polar Pca2₁ phase of HfO2 with 6.25 cat.% Sc and compensating vacancies on 1.56% of O sites, (111) film, +3% biaxial strain, Hf30Sc2O63 SQS cell, homogeneous polarization switching via the tetragonal phase
functional: HSE06 on r2SCAN+rVV10 geometries
remark: the tetragonal structure is distorted
calculated E_gap (at the transition state): 5.49 eV

beta-Ga2O3 (C2/m), Br on O's site, charge +2, spin 1/2, on the O site with 3 Ga at a mean 1.91 Å, about C1 symmetry, nucleus: O with 3 Ga at 1.85 to 1.92 Å, 2.82 Å from the atom with the most spin
functional: PBEsol on HSE06 geometries
remark: this charge is never the stable one
¹⁷O A_iso: -5.00 MHz
anisotropic ¹⁷O hyperfine coupling constant b (A∥ = a + 2b): -6.61 MHz
e²qQ/h for ¹⁷O: 6.51 MHz
atomic spin population (Voronoi partitioning): 0.040 electrons

isolated Na adatom on the bare GaN(10-10) surface
functional: r2SCAN+rVV10
remark: this method missed its lab check on barriers
activation energy for surface diffusion by hopping, second-lowest-barrier direction: 0.902 eV

Ga-Zn-O in the amorphous phase (Ga:Zn at. ratio 1:1), O atom (bonded to 2 Ga and 1 Zn; 2.24 Å from the defect) at interstitial H (charge -1; as H on metal; nearest metals Ga at 1.5 Å, Zn at 2.8 Å, Zn at 2.9 Å, Ga at 3.1 Å and Ga at 3.2 Å)
functional: DFT-r2SCAN
remark: such values missed their lab check; a learned potential made the glass; usually not the lowest form at this charge
¹⁷O quadrupolar coupling constant C_Q: 4.69 MHz
quadrupolar asymmetry parameter η_Q: 0.80

Ru(0001), with a quarter layer of O in hcp hollows (2×2), band of the torsion of CH3 bonded to N (mixed with the symmetric Ru-N stretch of N bonded to two C and two Ru; motion of the slab's own bonds; one mode per cell) at the reacting site after the step SiMe3(NMe2) → SiMe3* + NMe2*, cell area 1.0 nm²
functional: r2SCAN+rVV10
remark: not checked against measurements; the product may have lower forms
integrated IR absorption intensity per cell, polarised along the surface normal: 1.1 km/mol

O-deficient, C-doped tetragonal ZrO2 (P42/nmc) with 3.12% C on anion sites and 3.12% compensating vacancies on O sites, no applied stress or strain, modeled with a Zr32C2O60 cell
functional: r2SCAN+rVV10
average AIM (Bader) charge of Zr: 2.66 e
average AIM (Bader) charge of O: -1.35 e
average AIM (Bader) charge of C: -1.95 e

hydrogenated amorphous silicon, with 10% H (modelled as H12Si108), reaction Si-H + CH3OH → Si-OCH3 + H2 of one molecule with one Si-H bond, at one 1.49 Å bond picked as typical, with the attacked Si bonded to 1 H and 3 Si, and the leaving H to 1 Si
functional: PBE0-D3(BJ) on r2SCAN+rVV10 geometries
remark: barely checked against measurements; a learned potential made the glass; some cells of the glass have a lower form; probably about 0.2 eV too low, to judge by coupled cluster on molecules
energy of the activated complex relative to the free gas and the bare glass: 1.71 eV

low-cristobalite SiO2(101) (single-silanol coverage: 4.9 nm⁻²), band of the bend of OH bonded to Hf and Si (one mode per cell) at the reacting site before the step O-HfI3* + H2O → O-HfI2(OH)* + HI (earlier: HfI4 binds at O-H and loses I as HI), cell area 1.6 nm²
functional: r2SCAN+rVV10
remark: not checked against measurements
integrated IR absorption intensity per cell, polarised along the surface normal: 120 km/mol

SrO-terminated tetragonal SrTiO3 (001), originally clean, after adsorbing 5.0 HF per square nanometre, 1.21 nm² surface cell
functional: r2SCAN+rVV10
remark: a rebuilt layer, which a real surface needn't reach
mean Bader charge before modification of surface Sr bonded to 2 F of the added atoms: 1.61 e
final-state mean Bader charge of surface strontium bonded to 2 added F: 1.66 e
d_bb(Sr–O), mean over intact back bonds, before modification, surface Sr bonded to 2 added F: 2.676 Å
mean d(Sr–O) of intact back bonds, post-modification, surface Sr with 2 added F: 2.785 Å

In-Ga-O in the amorphous phase (In:Ga at. ratio 2:1), In atom (bonded to 6 O; 3.97 Å from the defect) at interstitial H (charge +1; as a hydroxyl; nearest metals In at 2.6 Å, In at 2.8 Å, In at 2.8 Å, Ga at 3.3 Å and In at 3.6 Å)
functional: LAK on r2SCAN geometries
remark: such values missed their lab check, which had only other elements; a learned potential made the glass
¹¹⁵In NQCC (C_Q): -352 MHz

cubic boron nitride, antisite B on the N sublattice, charge +4, C3v symmetry, atom: the defect's B, with 3 N and 3 B as neighbours
functional: DFT-r2SCAN
highest single-atom vibrational wavenumber with all other atoms frozen: 705 cm⁻¹
middle principal Einstein frequency of the atom with the rest of the lattice held fixed: 702 cm⁻¹
ν̃_E (softest axis, all other atoms fixed): 660 cm⁻¹

carbon-doped c-BN (F-43m) (C on 6.25% of N sites, 5.3×10²¹ C atoms per cm³), periodic charge-neutral doping, pristine r2SCAN lattice constants, SOC not included
functional: DFT-r2SCAN
remark: not checked against measurements
E_v(doped) − E_v(undoped) for the lowest sublevel of the split edge: -1.237 eV
VBM spectral weight (lowest split component): 14 %
E_v(doped) − E_v(undoped) for the second-lowest sublevel of the split edge: 0.558 eV
spectral weight of the second-lowest VBM-derived level: 85 %

clean AlAs(110), reaction PH2C(CH3)3(g) → PHC(CH3)3* + H* (dissociative adsorption; PHC(CH3)3 goes to the Al atom and H to the As atom) at two bonded surface atoms (bare Al and bare As), 1.36 nm² cell
functional: r2SCAN+rVV10
remark: its k-points omit Γ, so the gap may be too wide
slab HOMO energy vs. vacuum before reaction: -5.82 eV
lowest unoccupied orbital energy of the unreacted slab on the vacuum scale: -3.97 eV

hafnium silicate (I4_1/amd), Ti at the Hf position next to a missing Si atom, charge -1, spin 1/2, about C2v symmetry, nucleus: Hf with 8 O at 2.10 to 2.26 Å, 4.78 Å from the atom with the most spin, mean of 2 alike
functional: DD-PBE0 on HSE06 geometries
remark: the isotropic part lacks core polarization
isotropic component of the ¹⁷⁷Hf hyperfine tensor: -0.72 MHz
¹⁷⁷Hf dipolar HFC A_dip (A∥ = A_iso + 2A_dip): -0.04 MHz

a-In–Ga–Zn–O with cation ratio In:Ga:Zn = 2:1:2, O atom (neighbours Zn at 1.89 Å (which has 3 O), In at 2.05 Å (5 O), In at 2.13 Å (5 O); H at 2.23 Å; 1.83 Å from the defect) at an O vacancy with one H 3.5 Å away (charge -1; as H on metal; the missing O was bonded to 1 In, 1 Ga and 1 Zn; the metals nearest to the vacant site are Zn at 1.7 Å, In at 1.9 Å, In at 2.4 Å, Zn at 3.3 Å and In at 3.4 Å)
functional: r2SCAN ΔSCF
remark: not checked against measurements; a learned potential made the glass; it may ionize in a larger cell; metals trap two of the electrons, and in HSE06 such forms are almost never as stable as charge +1; without the cell's charged background, about 0.2 eV higher per unit of positive charge
O 1s core-level shift (CLS) from the mean O binding energy in the pristine film: -0.66 eV

ScF3(100) at its fivefold site, ligand transfer F* + SiCl3(CH3) → Cl* + SiFCl2(CH3), which hands Cl to a top Sc atom (originally bonded to 5 F), 1.62 nm² cell
functional: RPBE//r2SCAN+rVV10
remark: r2SCAN+rVV10 missed its lab check on barriers; a more strongly bound state lies off this path; the barrier may be largely the molecule's release from another site
overall barrier including desorption (largest rise from any state to a later one): 0.85 eV

iridium (Fm-3m), molybdenum atoms randomly occupying iridium lattice sites, mean over directions with stationary atoms, 12.0 defects for every 100 sites of the host lattice
functional: PBEsol + Kubo-Greenwood
remark: spin-orbit coupling, which is left out, would probably raise it
residual resistivity ρ_0: 21.6 uOhm cm
ρ_res/c (c = defect concentration): 1.8 μΩ cm per % of sites

non-crystalline InGaZnO4, O atom (bonded to 1 In, 1 Ga and 1 Zn; 3.07 Å from the defect) at an O vacancy with one H 2.7 Å away (charge -1; as H on metal; the missing O was bonded to 1 In and 3 Zn; the metals nearest to the vacant site are In at 1.4 Å, Zn at 2.2 Å, Zn at 2.4 Å, Zn at 3.0 Å and In at 3.2 Å)
functional: LAK on r2SCAN geometries
remark: such values missed their lab check; a learned potential made the glass; metals trap two of the electrons, and in HSE06 such forms are almost never as stable as charge +1; includes a lasting rearrangement of the glass
¹⁷O quadrupolar coupling constant C_Q: 5.69 MHz

monoclinic HfO2 (P21/c), La on Hf's site next to interstitial Cu, charge +1, spin 1/2, about C1 symmetry, nucleus: O with 1 Cu at 1.92 Å and 3 Hf at 2.13 to 2.21 Å, 1.92 Å from the atom with the most spin
functional: DFT-HSE06
¹⁷O A_iso: -40.6 MHz
anisotropic ¹⁷O hyperfine coupling constant b (A∥ = a + 2b): -16.9 MHz
e²qQ/h for ¹⁷O: -3.25 MHz
electric field gradient asymmetry parameter: 0.86
atomic spin population (Voronoi partitioning): 0.093 electrons
net s-electron spin within the atom's projector augmented-wave sphere: 0.005 electrons

clean Mo(110), band of the in-plane vibration of H bonded to three Mo (mixed with the up-and-down vibration of H bonded to three Mo; 2 modes per cell) at the reacting site after the step OMe* → H2C=O* + H* (earlier: OMe is adsorbed alone), cell area 1.1 nm²
functional: r2SCAN+rVV10
remark: such values missed their lab check in r2SCAN+rVV10; the product may have lower forms
position of the band's lowest-lying mode in the harmonic approximation: 818 cm⁻¹
highest harmonic normal-mode frequency within the band: 828 cm⁻¹

interstitial Y atom in a-SiOₓ (x = 1.5), +2 charge state, Fermi level at the middle of the gap, averaged over supercells using the most stable site in each
functional: HSE06 on r2SCAN geometries
remark: not checked against measurements; the glass is a bond-switching model; the glass settled further in some cells; charge or spin leaves the guest in some cells
formation energy with μ_Y set to the energy of an isolated Y atom: -2.53 eV

hexagonal La2O3 (P-3m1), N on O's site next to a vacancy of La, charge +1, at a 4-fold site of O, C1 symmetry
functional: HSE06 at r2SCAN's lattice
⟨d(N–O)⟩ over 2 O neighbors of the defect N: 1.356 Å

Si4O5N2 on (001)-oriented Si, O atom (bonded to 2 Si at 1.61 to 1.65 Å with an angle of 153°; 2.4 Å from the defect's centre; 0.3 Å into the amorphous Si4O5N2 from the interface) at interstitial H (charge -1; 1.0 Å into the Si from the interface) in a stack
functional: PBEsol ΔSCF on HSE06 geometries
remark: atoms' shifts narrowly missed their lab check; one small model of the interface; a bond of the stack has broken
ΔBE (O 1s, same atom, with defect minus without): -0.36 eV
initial-state component of the O 1s CLS vs. the same atom in the defect-free cell: -0.35 eV
final-state relaxation contribution to the O 1s BE shift vs. the same atom with no defect: -0.01 eV

2H-MoS2 (space group P63/mmc) with Sb replacing 2.08% of the S atoms (7.7×10²⁰ cm⁻³), layered bulk, neutral dopants in a periodic supercell, undoped r2SCAN+rVV10 lattice parameters, without SOC
functional: r2SCAN on r2SCAN+rVV10 geometries
remark: not checked against measurements
valence-band shift ΔE_v relative to the undoped crystal, aligned at the host cores: 0.076 eV
fraction of spectral weight preserved at the valence band edge: 96 %
atom-projected weight of Sb at the valence band edge E_V: 2.6 %
shift of the conduction band minimum on doping, referenced to the host atomic cores: 0.004 eV
CBM spectral weight: 96 %
atom-projected weight of Sb at the conduction band edge E_C: 0.6 %

MFM capacitor at V = 0 (film: Pca21 Hf0.5Zr0.5O2 (001), both electrodes: TiN (111) with Ti termination), abrupt-interface monodomain model, ordered alloy 8 cation planes thick, TiN (rock salt) epitaxially strained to the film, P vs. cubic fluorite, added H coverage of 1/2 per outermost cation at the upper interface, P toward the lower interface
functional: RPBE on r2SCAN+rVV10 geometries
remark: the same calculation in HSE06 missed its lab check; the film became distorted at an interface
n-type SBH (polarization away from the interface): 0.89 eV
electron barrier Φ_e at the interface with positive bound polarization charge: 0.34 eV
Φ_p (P pointing away from the interface): 3.23 eV
Φ_p (P pointing toward the interface): 3.78 eV

hydroxylated monoclinic ZrO2(-111), with 4.5 bridging OH per nm², I atom (bonded to Hf, and to Zr of the surface; accepting an H bond from O; one of 2 alike) of intact adsorbed HfI4, coverage 0.75 per nm²
functional: PBEsol ΔSCF on r2SCAN+rVV10 geometries
remark: its lab check passed, but had no case like this; a bond of the surface opens
E_B(I 3d5/2) (adsorbate-free surface E_vac = 0, calibrated to one experimental line): 624.06 eV

CF2 on the bare (001) surface of anatase TiO2, molecularly adsorbed at 0.78 per nm²
functional: r2SCAN+rVV10
remark: not checked against measurements; the real surface's reconstruction is left out; the surface is metastable, as it has a lower form; at best metastable, as a reacted form is lower in r2SCAN+rVV10; a bond of the surface opens
energy of adsorption, negative when adsorption is favorable: -2.94 eV

Ga-Zn-O in the amorphous phase (Ga:Zn at. ratio 1:5), O atom (bonded to 3 Zn; to 4 Zn without the defect; 3.74 Å from the defect) at interstitial H (charge -1; as a hydroxyl; nearest metals Zn at 2.3 Å, Zn at 2.3 Å, Ga at 2.4 Å, Zn at 2.4 Å and Zn at 2.6 Å)
functional: LAK on r2SCAN geometries
remark: such values missed their lab check; a learned potential made the glass; it may ionize in a larger cell; metals trap two of the electrons, and in HSE06 such forms are almost never as stable as charge +1
¹⁷O quadrupolar coupling constant C_Q: 1.96 MHz

the aqueous cleavage of the Si-Ge bond of SiH2(GeH3)-GeH3 (a cluster model of SiGe) by HF, 4 further explicit waters, etchant at 1 mol/L, associative path
functional: ωB97M-V/C-PCM//B3LYP-D4
remark: this method missed its lab check; the change with temperature is unreliable; a structure keeps a stray imaginary mode; ωB97M-V's barriers for Ge and SiGe are far above those from measured etch rates
decadic logarithm of the Eyring–Polanyi rate per bond in s⁻¹ at 80 °C with etchant at 1 mol dm⁻³: -4.7

the gas-phase dissociative electron attachment e⁻ + Hf(vinyl)(NMe2)3 → Hf(NMe2)3 + C2H3⁻
functional: B2GP-PLYP-D3(BJ)//ωB97X-D3(BJ)
remark: not checked against measurements
thermochemical threshold E_th(0 K): 3.35 eV

clean Si(111)-2×2 with adatoms, reaction GeH3CH3(g) → GeH2CH3* + H* (dissociative adsorption; GeH2CH3 goes to the Si rest atom and H to the Si adatom) at an adatom and the nearest rest atom (bare Si and bare Si), 1.54 nm² cell
functional: r2SCAN+rVV10
R(Ge-Si) in the transition-state geometry, new bond: 2.87 Å
R(H-Si) in the transition-state geometry, new bond: 1.77 Å
d(Ge–H) at the TS (bond cleaved): 1.78 Å
lower bound on the imaginary vibrational wavenumber of the transition state: 352 cm⁻¹

thermal atomic layer deposition of TaN on the N-terminated (10-11) surface of ε-TaN using alternating Ta(CH3)3Cl2 and NH3 pulses, Ta(CH3)3Cl2 first, doses: 10 Pa for 2 s then 100 Pa for 10 s, with 5 s purges
functional: a mean-field microkinetic model on r2SCAN+rVV10//rev-vdW-DF2 (worse than guessing on published processes)
remark: this model missed its lab check; the model lacks some of a nitride's states, so a lack of growth may be false; growth from the precursor alone may be false; the model has no sink for the precursor's carbon, so any that stays limits growth; self-limited growth, off the film's composition, with solid C favoured
net growth per cycle (GPC) of N at 400 °C: 1.4 atoms/nm²
net growth per cycle (GPC) of Ta at 400 °C: 0.94 atoms/nm²